DFT results

When MgO in Fm-3m (sheared along [001] on (110), cell otherwise free to relax) is calculated with RPBE, the τ_true at shear strain γ = 21% is 28.2 GPa, the τ_true at shear strain γ = 24.5% is 32.2 GPa and the τ_true at shear strain γ = 28% is 35.6 GPa.
When the etch step (*Si)3SiF + FNO(g) → (*Si)2SiF2 + *Si(NO) (FNO breaking the Si-Si back bond) on Si(111) with one F on each top Si atom (1.15 nm^2 surface supercell) is calculated with r2SCAN+rVV10 (remark: other bonds change too), the zero-point energy correction to the reaction energy, from separated reactants to product is 0.07 eV.
When the ligand transfer F* + HCl → Cl* + HF, which hands Cl to a top Mg atom (originally bonded to 5 F) on (110) facet of MgF2 (1.58 nm^2 surface supercell) is calculated with r2SCAN+rVV10, the ZPE correction to E_ads before reaction is 0.05 eV.
When a H_i center in InP (μ_tot(q = 0) = 1 μB, μ_tot(q = -1) = 0 μB, q = 0 in a metastable atomic configuration) is calculated with HSE06 (remark: one charge is never the lowest (negative U); from an extrapolated curve; such barriers missed their lab check, and real ones can be far lower), the classical hole capture barrier at charge -1 from the configuration coordinate diagram is 0.01 eV.
We ran optB88-vdW//rev-vdW-DF2 on CH3CH2CH2CH3 surface species on an WSi2(112) slab (tetragonal, Si-terminated) (remark: the same calculation in rev-vdW-DF2 missed its lab check on binding energies) and found that its ΔG_ads (harmonic approximation, 200 °C, 10 Pa) is 0.62 eV, its ΔG_ads (harmonic approximation, 300 °C, 10 Pa) is 0.85 eV and its ΔG_ads (harmonic approximation, 400 °C, 10 Pa) is 1.06 eV.
When an H atom (neighbours In at 1.77 Å (which has 3 O), Ga at 1.94 Å (4 O); nearest O at 2.30 and 2.65 Å) at an O vacancy holding one H (charge 0; as H on metal; the missing O was bonded to 3 In; nearest metals In at 2.1 Å, In at 2.1 Å, In at 2.2 Å, Zn at 2.9 Å and Ga at 3.5 Å) in melt-quenched amorphous InGaZnO4 (quench rate 3 K/ps) is calculated with r2SCAN (remark: not checked against measurements; a learned potential made the glass; it may ionize in a larger cell; this form is never the stable one in HSE06), the isotropic ¹H HFCC is 111 MHz, the A_min(¹H) (hyperfine principal value of smallest magnitude) is 109 MHz, the second-strongest principal hyperfine coupling to the hydrogen-1 nucleus is 110 MHz and the ¹H A-tensor principal value (largest by absolute value) is 114 MHz.
We ran r2SCAN on F_i migration in IrO2 in P4_2/mnm (remark: not checked against measurements) and found that its classical energy barrier to three-dimensional migration (no ZPE) is 2.20 eV and its zero-point-corrected energy barrier to three-dimensional migration is 2.19 eV.
We ran PBEsol on a lone Mo adatom on Mo(110) capped with one pseudomorphic Pd monolayer (remark: the same calculation in r2SCAN+rVV10 missed its lab check on metal adatoms; functionals disagree on its spin; the added element's arrangement is assumed) and found that its atomic adsorption energy with respect to the isolated atom (negative means binding) is -3.535 eV.
When an O atom (bonded to 1 In and 2 Ga at 1.90 to 2.14 Å) in indium gallium oxide (amorphous, 1 In per 5 Ga) (quenched structure 1, no defects) is calculated with r2SCAN (remark: such values missed their lab check; a learned potential made the glass), the oxygen-17 quadrupolar coupling C_Q is 4.09 MHz and the electric field gradient asymmetry parameter is 0.58.
When Ti-substituted ZrO2 with the tetragonal P42/nmc structure and an Ti cation fraction of 18.8% (unstressed, disorder represented by a single Zr26Ti6O64 quasirandom cell) is calculated with PBEsol (remark: not checked against measurements; the tetragonal cell is distorted, and is tetragonal only on average), the shortest pseudocubic lattice parameter is 5.033 Å, the intermediate pseudocubic lattice constant is 5.033 Å and the longest pseudocubic lattice constant is 5.219 Å.
When a C atom (in C6H17HfN2O; bonded to 2 H, N and C; one of 2 alike) of the adsorbed product of the step O-Hf(NEtMe)3* + H2O → O-Hf(NEtMe)2(OH)* + HNEtMe (earlier: Hf(NEtMe)4 binds at O-H and loses NEtMe as HNEtMe) on hydroxylated monoclinic HfO2 (-111) facet with 2.3 terminal OH and 2.3 μ-OH groups per nm² (surface concentration Γ = 0.76 nm⁻²) is calculated with r2SCAN on r2SCAN+rVV10 geometries (remark: the product may have lower forms), the net Bader charge of the carbon atom in the ground state is 0.36 e, the Bader charge on C in the core-hole state, including the charge of the hole is -0.73 e, the adsorbate's uptake of Bader electrons in response to core ionisation (overstates the charge transfer) is 0.14 and the initial-state ΔBE(C 1s) range across like atoms (max − min) is 0.06 eV.
When the reaction Si(OH)(OtBu)3 → C12H27O4Si* + H* (by C-H scission; Si(OH)(OtBu)3 = tris(tert-butoxy)(hydroxy)silane) on bare W(110) surface (simulation cell cross-section 1.13 nm²) is calculated with r2SCAN+rVV10 (remark: this method missed its lab check on barriers; crowded by its periodic images), the ETS − E(separated reactants) is -1.57 eV.
When a surface Zr atom (bonded to 6 O, and to O of the adsorbate; 1.8 Å below the adsorbate-free surface's top heavy atom; one of 2 alike) beside reacted HCOOH (split into CHO2 (on Zr) and H (on O)) on OH-terminated m-ZrO2(-111) (4.5 bridging OH nm⁻²) (surface concentration Γ = 0.75 nm⁻²) is calculated with r2SCAN+rVV10 (remark: other products may be lower), the shortest Zr-O bond distance is 2.06 Å, the d_max(Zr–O) is 2.21 Å and the Zr(surface)-O(adsorbate) bond distance is 2.29 Å.
When the reaction N-H* + Ru(chd)(CO)3 → N-Ru(CO)3(chd·H)* (Ru(chd)(CO)3 = tricarbonyl(1,3-cyclohexadiene)ruthenium) on a-Si3N4 slab terminated by NH2 (4.3 nm⁻²) and NH (4.3 nm⁻²) (surface cell area 1.16 nm², p = 10 Pa) is calculated with transition-state theory on optB88-vdW//r2SCAN+rVV10 (remark: r2SCAN+rVV10 missed its lab check on sticking probabilities; a lower path may exist; its edge-sharing tetrahedra may be unusually reactive; one patch of a glass that a learned potential made; the product can fall back, so it assumes a further step that takes 1 s; the slab has a lower form; with estimated vibrations), the log10(net TOF / s⁻¹) at 150 °C, without competing reactions is -18.0, the log10(net TOF / s⁻¹) at 250 °C, without competing reactions is -17.1, the log10(net TOF / s⁻¹) at 350 °C, without competing reactions is -16.6 and the log10(net TOF / s⁻¹) at 450 °C, without competing reactions is -16.2.
We ran harmonic transition-state theory on rev-vdW-DF2 on AlH(CH3)Cl(a) → AlHCl(a) + CH3(a) at the Al-terminated RuAl(100) surface (remark: this method missed its lab check on barriers) and found that its decadic logarithm of the forward rate coefficient in s⁻¹ at 200 °C is -0.4, its decadic logarithm of the forward rate coefficient in s⁻¹ at 300 °C is 1.9, its decadic logarithm of the forward rate coefficient in s⁻¹ at 400 °C is 3.6, its log10(k_rev/s⁻¹) at 300 °C, per site at unit coverages is 5.8 and its log10 of the reactive uptake coefficient per gas-surface collision at T = 300 °C is 0.0.
When the gas-phase dissociative electron attachment e⁻ + Co(acac) → Co + acac⁻ (acac: acetylacetonato) is calculated with ωB97M-V//ωB97X-D3(BJ) (remark: not checked against measurements), the thermochemical reaction threshold ΔE(0 K) is 1.18 eV.
When interstitial F at the intrinsic stacking fault on (111) in Ru in Fm-3m is calculated with PBEsol on rescaled r2SCAN geometries (VASP) (remark: not checked against measurements), the defect–fault interaction energy at the energetically preferred fault site, negative if attractive is 0.247 eV and the segregation energy at the lowest-energy site near the fault (negative = bound) is -0.027 eV.
We ran r2SCAN + T-matrix and Boltzmann transport on a B_Ga center in β-Ga2O3 in C2/m (neutral defect, B off-center at the tetrahedral Ga site, directionally averaged) (remark: this method missed its lab check) and found that its number density of defects degrading the 300 K lattice thermal conductivity by 10% is 6.5e+19 per cm³.
We ran ωB97M-V//ωB97X-D3(BJ) on gaseous Si(CH2SiMe3)F2 (name: difluoro(trimethylsilylmethyl)silicon) (remark: not checked against measurements) and found that its EA (adiabatic) is 1.83 eV.
When gaseous WF3 (name: tungsten trifluoride) is calculated with ωB97X-D3(BJ) (remark: a ground state's spin is unsure), the ZPE is 0.155 eV.
We ran CCSD(T)//PBE0-D3(BJ) on the gas-phase reaction PtCp2 → PtCp + Cp (remark: not checked against measurements) and found that its BDE_298 is 342.0 kJ mol⁻¹.
When GaH(OH)⁻(g) → GaH(g) + OH⁻(g) is calculated with ωB97M-V//ωB97X-D3(BJ) (remark: not checked against measurements), the 0 K dissociation energy is 2.58 eV.
We ran B2GP-PLYP-D3(BJ)//ωB97X-D3(BJ) on the gas-phase dissociative ionization e⁻ + GaMe2(GeH3) → GaMe2 + GeH3⁺ + 2 e⁻ (remark: not checked against measurements) and found that its thermochemical reaction threshold ΔE(0 K) is 10.84 eV.
When the threading mixed (a+c) dislocation in ZnO in P63mc (Burgers vector 1/3⟨11-23⟩, line along [0001], glide plane (1-100), core structure: 5/7 ring, dipole array with cores 18 Å apart) is calculated with HSE06 on r2SCAN geometries (remark: this method missed its lab check), the E_HOMO − E_VBM(bulk), with bulk Eg = 2.54 eV is 0.19 eV and the lowest unoccupied level relative to the bulk VBM (bulk band gap 2.54 eV) is 2.40 eV.
We ran G0W0 from r2SCAN + r2SCAN relaxation energies on Ga on Dy's site in Dy2O3 in Ia-3 (on the 8a site with 6 O neighbours at a mean 2.28 Å) (remark: the host's gap may be too narrow; the carriers probably lie mostly on the host's atoms; not converged with the cell's size; not checked against measurements; 4f levels left out) and found that its (0/-2) CTL above the VBM is 4.87 eV.
We ran r2SCAN+rVV10 on a short-circuited Pt(111)/wurtzite Al0.67Sc0.33N(0001)/Pt(111) capacitor (8 cation planes thick, ordered alloy with zigzag chains of the rarer cation, fcc Pt strained to fit the film, abrupt single-domain model, with 2/3 N added for each outermost cation at its top interface, polarized toward the top interface) (remark: the same calculation in HSE06 missed its lab check) and found that its EC − EF at the interface that the polarisation points away from is 1.81 eV, its φBn at the interface where P points from the film into the electrode is 2.22 eV, its hole barrier height for polarization directed away from the interface is 1.49 eV and its EF − EV at the interface that the polarisation points towards is 1.08 eV.
When a free-standing 0.47 nm diameter [010] nanowire of RhSi in Pnma (wire stoichiometry Rh2Si2, 4 atoms in the 1D unit cell, temperature 300 K, axial current flow) is calculated with RPBE on rescaled r2SCAN geometries (remark: not checked against measurements; very sensitive to the Fermi level), the ballistic conductance at -0.2 eV relative to the Fermi level is 0.998 G₀, the ballistic conductance at -0.1 eV relative to the Fermi level is 1.03 G₀, the ballistic conductance at +0.1 eV relative to the Fermi level is 3.37 G₀ and the ballistic conductance at +0.2 eV relative to the Fermi level is 4.20 G₀.
We ran CCSD(T)//ωB97X-D3(BJ) on dissociative ionization of gas-phase CH2ClI by electron impact to give CH2Cl⁺ + I + 2e⁻ and found that its thermochemical reaction threshold ΔE(0 K) is 10.76 eV.
When a C_Si-Hf_Si pair in alpha-quartz SiO2 in P3_221 (charge 0, atom: Hf with 4 O at 1.92 to 1.96 Å, part of the defect) is calculated with r2SCAN, the net Bader charge on Hf in the ground state is 2.60 e.
When Ba-alloyed SrTiO3 perovskite with 1 Ba on the Sr sublattice per 4 formula units ((001) film clamped to the lattice of SrVO3, space group Cmm2, pseudocubic axes a ≤ b, single domain at 0 K and fixed strain) is calculated with PBEsol (remark: the same calculation in r2SCAN+rVV10 missed its lab check; for one orientation of the dopants; the cell is polar, so this may be a frozen ferroelectric's response; r2SCAN+rVV10 missed a lab check of how strain shifts anatase's soft mode; omits the quantum motion that keeps real SrTiO3 non-polar), the field-induced polarization perpendicular to the film at 1 MV/cm, for the softer field polarity is 3.45 μC/cm² and the volumetric energy storage density (ESD) at 1 MV/cm across the film thickness in the softer bias polarity is 1.75 J/cm³.
We ran DD-RSH-CAM on interstitial O in wurtzite GaN in P63mc (remark: a lower state may be missing; this method missed its lab check) and found that its most positive stable charge is 1 e and its lower end of the stable charge-state range is -2 e.
When an In atom (bonded to 5 O; 3.50 Å from the defect) at interstitial H (charge -1; as H on metal; nearest metals In at 1.7 Å, Ga at 2.3 Å, In at 3.0 Å, Ga at 3.2 Å and Ga at 3.2 Å) in indium gallium oxide (amorphous, 3 In per 1 Ga) is calculated with r2SCAN (remark: such values missed their lab check, which had only other elements; a learned potential made the glass; the structure isn't a minimum in HSE06; usually not the lowest form at this charge; includes a lasting rearrangement of the glass), the QCC C_Q for In-115 is -174 MHz and the electric field gradient asymmetry parameter is 0.58.